Computed values

With PBEsol+D3(BJ), we obtain for AuSbSn (P3m1, No. 156) (remark: doubtful: it includes the strain energy of another functional's geometry) an energy per atom referenced to the P-43m structure of -54.50 meV per atom.